We ran PET-OMat-S (machine-learned potential) on Ga5AlPSb5 in P3m1 and found that its G_Hill is 28.26 GPa, its modulus of elasticity (Hill average) is 70.73 GPa, its elastic stiffness coefficient c11 is 87.22 GPa, its elastic stiffness coefficient c12 is 31.49 GPa, its elastic stiffness coefficient c13 is 21.76 GPa and its elastic stiffness coefficient c33 is 102.1 GPa.
When Hg4STe3 in Amm2 is calculated with Stillinger-Weber (force field), the G_Hill is 15.60 GPa, the modulus of elasticity (Hill average) is 42.15 GPa, the Poisson's ratio ν_H in the Hill approximation is 0.351, the longitudinal sound speed in the polycrystalline material is 2.900 km/s, the transverse acoustic velocity v_T in polycrystalline form is 1.391 km/s and the Debye temperature Θ_D from the average sound velocity is 147.7 K.
When Li₂PbGeS₃Se in No. 8 is calculated with PBEsol, the G_Hill is 19.46 GPa, the modulus of elasticity (Hill average) is 50.56 GPa, the Poisson's ratio ν_H in the Hill approximation is 0.299, the longitudinal sound speed in the polycrystalline material is 3.825 km/s and the transverse acoustic velocity v_T in polycrystalline form is 2.049 km/s.
When ordered Hg₀.₅Zn₀.₅Se in No. 122 is calculated with MACE-MPA-0+D3(BJ) (machine-learned potential), the G_Hill is 16.25 GPa, the modulus of elasticity (Hill average) is 44.33 GPa, the elastic stiffness coefficient c11 is 67.62 GPa, the elastic stiffness coefficient c12 is 49.32 GPa, the elastic stiffness coefficient c13 is 49.14 GPa and the elastic stiffness coefficient c33 is 60.67 GPa.
We ran LDA on SrSnF₆ in No. 225 and found that its G_Hill is 20.59 GPa, its modulus of elasticity (Hill average) is 55.43 GPa, its elastic stiffness coefficient c11 is 161.9 GPa, its elastic stiffness coefficient c12 is 9.15 GPa and its elastic stiffness coefficient c44 is 4.83 GPa.
We ran SevenNet-l3i5 (machine-learned potential) on Y₂CrN in No. 166 and found that its G_Hill is 29.41 GPa, its modulus of elasticity (Hill average) is 74.93 GPa, its elastic stiffness coefficient c11 is 97.30 GPa, its elastic stiffness coefficient c12 is 44.56 GPa, its elastic stiffness coefficient c13 is 31.44 GPa and its elastic stiffness coefficient c33 is 90.02 GPa.
When Na₂TaBiO₆ in No. 225 is calculated with MACE-MPA-0 (machine-learned potential), the G_Hill is 82.00 GPa, the modulus of elasticity (Hill average) is 205.4 GPa, the elastic stiffness coefficient c11 is 313.3 GPa, the elastic stiffness coefficient c12 is 50.60 GPa, the elastic stiffness coefficient c44 is 59.25 GPa and the Poisson's ratio ν_H in the Hill approximation is 0.252.
We ran PBEsol on barium thiosilicate in No. 11 and found that its G_Hill is 18.37 GPa, its modulus of elasticity (Hill average) is 46.39 GPa, its Poisson's ratio ν_H in the Hill approximation is 0.263, its longitudinal sound speed in the polycrystalline material is 3.808 km/s and its transverse acoustic velocity v_T in polycrystalline form is 2.161 km/s.